[DFT (r2SCAN)] RuSb [Pnma], (010) surface, 9.5 Å film: work function = 4.6 eV
[DFT (LDA)] Ti5CN4 [I4/mmm], (110) surface, 8.4 Å film: work function = 3.2 eV
[hybrid DFT (HSE06)] IrIn2 [I4/mcm, tetragonal], (101) surface, 8.5 Å thick: work function = 4.5 eV
[DFT (r2SCAN)] ZrNb3Al2C2 [P3m1, trigonal], (11-20) surface, 7.8 Å thick: work function = 3.3 eV